DFT results

TiSi (Cmmm), (010) surface, 4.1 Å film
functional: r²SCAN
density of states within about 0.2 eV of the Fermi energy: 0.395 states/eV per atom

hexagonal InN(112̄0), film thickness 9.0 Å
functional: HSE
electron affinity: 4.85 eV
measured: InN (P63mc): electron affinity = 5.8 eV (approximate)

MgZn2Se3 (P3m1), (11-20) surface, 6.1 Å film
functional: GGA-PBEsol
electron affinity: 3.60 eV

Al₂Ga₅PAs₆ (Cm), silicon substituting for aluminum (site 2 of 2), substitution level 1/6
functional: r2SCAN+rVV10
remark: doubtful: it includes the strain energy of another functional's geometry
substitution energy E_sub: 2.19 eV

Zn₅CdS₃Se₃ (P3m1), antimony substituting for sulfur (site 2 of 3), substitution level 1/9
functional: r²SCAN
remark: doubtful: the moment doesn't fit the electron count, so bands are partly filled on this k-mesh
total spin moment per cell: 0.557 μ_B
largest local spin magnetic moment μ_spin: 0.125 μ_B

GaTa₂C MAX phase(101̄0) (P6₃/mmc), film thickness 5.4 Å
functional: GGA-PBEsol
γ_surf: 2.82 J/m2

WSSe (Pm), atomically thin sheet, 3 ML
functional: r2SCAN+D3(BJ)-ATM
cleavage energy Ecl: 0.37 J/m2

Zr₂HfS₆ (P3̄m1), neutral hydrogen interstitial defect, supercell size: 36 atoms
functional: GGA-PBEsol
displacement d_max of the most displaced host atom: 0.389 Å